Compound	Space group	Case	Functional	Minimum F-Hf distance [Å]	Distance from F to the nearest ideal C lattice site (vacant) [Å]
HfC	Fm3̄m	F trapped at a vacancy of C, nearest neighbors of F: 6 Hf	r²SCAN	2.46	0.00